Simulation summary

Task: estimate the r2SCAN+rVV10 result for RbSH in I4/m.
Answer: density ρ 2.97 g cm⁻³, E$_{compound}$ − E$_{competing}$ phases -159 meV/atom and cohesive energy E$_c$ 3.01 eV/atom